DFT results

When MoCl5 adsorbed on a full inhibitor layer of butanoic acid (bound by nPrCOOH → C4H7O* + O* + ½ H2; 3.9 per nm²) on pristine Mo(110) (A = 1.54 nm² per cell) is calculated with transition-state theory on optB88-vdW//r2SCAN+rVV10 (remark: not checked against measurements; the adsorbed precursor is ionized, so this holds only at about one per cell; with estimated vibrations), the Arrhenius activation energy of molecular desorption (400 °C) is 1.13 eV, the log10 of the rate constant of molecular desorption in s⁻¹ (250 °C) is 5.9, the log10 of the rate constant of molecular desorption in s⁻¹ (400 °C) is 8.4 and the log10 of the rate constant of molecular desorption in s⁻¹ (550 °C) is 9.9.

We ran transition-state theory on rev-vdW-DF2//r2SCAN+rVV10 on MoO2Cl2 adsorbed on pristine W(110) (A = 1.13 nm² per cell) (remark: this method missed its lab check on desorption; the adsorbed molecule has a nearly broken bond) and found that its Arrhenius activation energy of molecular desorption (250 °C) is 4.51 eV, its log10 of the rate constant of molecular desorption in s⁻¹ (150 °C) is -35.7, its log10 of the rate constant of molecular desorption in s⁻¹ (250 °C) is -25.4, its log10 of the rate constant of molecular desorption in s⁻¹ (350 °C) is -18.4 and its log10 of the rate constant of molecular desorption in s⁻¹ (450 °C) is -13.4.